DFT results

* ferroelectric lithium tantalate, vanadium-on-Ta substitution: r2SCAN Bader charge of the V atom in charge state -3 1.71 e